Simulation summary

ideal beta-cristobalite germanium(IV) oxide in Fd3̄m, lattice fixed to that of TiO₂ / DFT (PBEsol) / avg. NN distance rNN 1.807 Å / average of the 4 shortest interatomic distances from the Ge site 1.807 Å
orthorhombic perovskite barium metatitanate, +2.4% biaxial strain parallel to (001), zero out-of-plane strain / DFT (PBEsol) / avg. NN distance rNN 2.070 Å / minimum first-shell distance around O 1.852 Å / maximum distance from O to its first-shell neighbors 2.037 Å
Ge₂SSe, 2D sheet / DFT (PBEsol) / avg. NN distance rNN 2.444 Å / thickness d from the bottommost to the topmost atom 2.494 Å / lattice parameter a 3.850 Å / length of lattice vector b 4.036 Å / mean first-shell distance at the Ge site 2.644 Å
TaW₃ in P2/m, lattice fixed to that of W₃Mo / DFT (PBE) / avg. NN distance rNN 2.746 Å / average of the 8 shortest interatomic distances from the Ta site 2.755 Å
InSbSe₃, 2D sheet / DFT (PBEsol) / avg. NN distance rNN 2.751 Å / thickness d from the bottommost to the topmost atom 6.525 Å / lattice parameter a 3.980 Å / average of the 6 shortest interatomic distances from the In site 2.785 Å
Ge₂LaMn₂ in I4/mmm, under +2.25% shear between [001] and [100] / DFT (PBE) / avg. NN distance rNN 2.583 Å / minimum first-shell distance around La 3.178 Å / maximum distance from La to its first-shell neighbors 3.490 Å
AsSiV₆ in Pm3̄, -1.5% strain along [001], no Poisson relaxation / DFT (r2SCAN) / avg. NN distance rNN 2.369 Å / minimum first-shell distance around Si 2.588 Å / maximum distance from Si to its first-shell neighbors 2.613 Å
AlCo in Pm3̄m, lattice fixed to that of HfCo / DFT (PBE) / avg. NN distance rNN 2.747 Å / average of the 8 shortest interatomic distances from the Al site 2.747 Å
GeS₂Se₂Sn, 2D sheet, strained -2.4% along both in-plane axes / DFT (PBEsol) / avg. NN distance rNN 2.485 Å / thickness d from the bottommost to the topmost atom 3.249 Å / minimum first-shell distance around Ge 2.443 Å / maximum distance from Ge to its first-shell neighbors 2.527 Å
MgO₆Zn₅ in Cm, -3.6% biaxial strain parallel to (001), zero out-of-plane strain / DFT (PBE) / avg. NN distance rNN 1.949 Å / minimum first-shell distance around Zn 1.954 Å / maximum distance from Zn to its first-shell neighbors 1.963 Å
CuGaS2 in P3m1, -2% biaxial strain in the (0001) plane / DFT (PBEsol) (remark: doubtful) / avg. NN distance rNN 2.214 Å / minimum first-shell distance around S 2.193 Å / lattice strain Δd/d0 of the (0001) planes 1.252 %
ScTe₁₀V, 2D sheet, strained -0.8% along both in-plane axes / DFT (PBE) / avg. NN distance rNN 2.848 Å / thickness d from the bottommost to the topmost atom 5.356 Å / minimum first-shell distance around V 2.824 Å / maximum distance from V to its first-shell neighbors 2.849 Å